Calculated properties

DFT (PBE) run on Nb2O5 (Pmmn, #59) finished: hole eff. mass (directional harmonic avg.) = 2.143 m_0
DFT (PBE) run on ordered Hf0.5Zr0.5O2 (Pc, #7), 3 GPa (remark: doubtful) finished: hole eff. mass (directional harmonic avg.) = 2.602 m_0
vdW-DF run on Cu3ScSe3 (R-3, #148), 5 GPa finished: hole eff. mass (directional harmonic avg.) = 0.314 m_0
DFT (PBE) run on Zr3Hf3N4O6 (Cm, #8), uniaxial strain ε = +3% along [010] (remark: doubtful) finished: hole eff. mass (directional harmonic avg.) = 3.166 m_0
LAK run on TiZrLi4Si2O10 (P4mm, #99), biaxial ε∥ = -2.4%, (001) plane finished: hole eff. mass (directional harmonic avg.) = 1.685 m_0, strain energy = 9.102 meV per atom, average in-plane normal stress (+ tensile, − compressive) = -5.594 GPa
DFT (PBE) run on LaScO3 (P3m1), at 8 GPa (remark: doubtful) finished: hole eff. mass (directional harmonic avg.) = 2.127 m_0
DFT (PBEsol) run on H2CdSnO4 (Pm, #6) (remark: doubtful) finished: hole eff. mass (directional harmonic avg.) = 1.986 m_0
r2SCAN meta-GGA run on MgZnSe2 (R3m) finished: hole eff. mass (directional harmonic avg.) = 0.383 m_0
DFT (PBE) run on Mg2Hg2SeTe3 (Fmm2) finished: hole eff. mass (directional harmonic avg.) = 0.189 m_0
PW91 run on rutile TiO2 (P42/mnm) finished: hole eff. mass (directional harmonic avg.) = 3.237 m_0 [measured: TiO2 (anatase, I41/amd): hole mass = 0.8 m_e (298 K)]
DFT (PBEsol) run on AuK2As (Cmcm, #63), biaxial ε∥ = +1%, (001) plane (remark: doubtful) finished: hole eff. mass (directional harmonic avg.) = 1.416 m_0
PBE+D3(BJ) run on K5AuO2I2 (Pbam) (remark: doubtful: the result may have an error that comes from the set-up or the analysis) finished: hole eff. mass (directional harmonic avg.) = 6.789 m_0
PBEsol+D3(BJ) run on Al2Ga2AsP3 (Fmm2, #42) finished: hole eff. mass (directional harmonic avg.) = 0.245 m_0
PBE+D3(BJ) run on ordered SnS0.5Se1.5 (P3m1, #156), biaxial ε∥ = -0.75%, (0001) plane (remark: doubtful) finished: hole eff. mass (directional harmonic avg.) = 0.535 m_0
r2SCAN meta-GGA run on PbZrO3 (I4/m) finished: hole eff. mass (directional harmonic avg.) = 1.129 m_0
PBE+D3(BJ) run on HfTiBr5Cl3 (P1), +3% biaxial strain in the (001) plane (remark: doubtful) finished: hole eff. mass (directional harmonic avg.) = 1.665 m_0
DFT (PBE) run on MgSnGe2N4 (Cm, #8), biaxial ε∥ = -2.4%, (001) plane finished: hole eff. mass (directional harmonic avg.) = 0.736 m_0
r2SCAN+rVV10 run on Ni3Pd3Rb4S8 (C2, #5), biaxial ε∥ = -1%, (001) plane (remark: doubtful) finished: hole eff. mass (directional harmonic avg.) = 2.578 m_0
DFT (PBEsol) run on InYN2 (R-3m, #166) finished: hole eff. mass (directional harmonic avg.) = 0.610 m_0
DFT (PBEsol) run on SnCdO3 (R32, #155), biaxial ε∥ = +1.5%, (0001) plane (remark: doubtful) finished: hole eff. mass (directional harmonic avg.) = 1.821 m_0
DFT (PBEsol) run on Ag3SBr (R3, #146), at the lattice parameters of Ag3SI (remark: doubtful) finished: hole eff. mass (directional harmonic avg.) = 1.115 m_0
optB88-vdW run on Be2HgCdTe4 (P3m1, #156) finished: hole eff. mass (directional harmonic avg.) = 0.218 m_0
TPSS run on KScHf2O6 (Amm2), on the lattice of KScTi2O6 finished: hole eff. mass (directional harmonic avg.) = 1.569 m_0
DFT-LDA run on Ga4AlP2As3 (R3m), +1% biaxial strain in the (0001) plane, other dimensions held finished: hole eff. mass (directional harmonic avg.) = 0.141 m_0, strain energy = 2.529 meV per atom, average in-plane normal stress (+ tensile, − compressive) = 1.946 GPa